Calculated properties

orthorhombic NiIr2 (Immm) | HISS | computed band gap 0.0 eV
D022 Pt3V (I4/mmm), point defect Cr_V, 1 in every 9 substituted | PBEsol | density of states within about 0.4 eV of the Fermi level 0.940 states/eV per atom | spin polarisation near the Fermi level 15.22 % | net spin moment of the cell 5.18 μB | largest spin moment on one atom 2.539 μB
Sr4As2ClBr (P2/m) | r²SCAN | formation energy -1.9 eV per atom
tetragonal Ga2ZrHf (I-4m2), (100) surface, d_slab = 9.6 Å | r²SCAN | density of states within about 0.2 eV of the Fermi level 0.750 states/eV per atom
monoclinic Na4Sr2Se3S (Cm) | r²SCAN | volume 27 Å³ per atom
monoclinic Mo2Ti2NbS10 (Cm), sheet, 2 ML | r2SCAN+D3(BJ)-ATM | computed band gap 0.0 eV
rhombohedral CuO2Br (R-3m) | r²SCAN | net magnetic moment 0.3 μB per atom
YFO orthoferrite | vdW-DF | density of states within about 0.4 eV of the Fermi level 0.601 states/eV per atom | spin polarisation near the Fermi level -53.80 % | largest spin moment on one atom 2.499 μB
trigonal Cu2AgSrSb2 (P-3m1), (10-10) surface, d_slab = 15.2 Å | SOGGA (remark: doubtful: it includes the strain energy of another functional's geometry) | surface energy 0.9 J/m²
orthorhombic Sc3Se2S (Immm), (001) surface, d_slab = 11.4 Å | r²SCAN | mean distance to the nearest neighbour 2.591 Å | distance between the film's outermost nuclei 9.842 Å | shortest distance between two atoms 2.465 Å
tetragonal ZnBeGe2As4 (I-4), (100) surface, d_slab = 8.3 Å | PBEsol | electron affinity 4.7 eV
cubic BiNiCe (F-43m) | PBEsol | lattice constant a 6.498 Å | density 9.873 g/cm³ | mean distance to the nearest neighbour 2.814 Å | mean distance from Ce to its 4 nearest neighbours 2.814 Å